Calculated properties

At the DFT (r2SCAN) level, the (40-41)[1-210] symmetrical tilt boundary in hexagonal close-packed ruthenium shows a d_min(Ru-Ru) of 2.44 Å.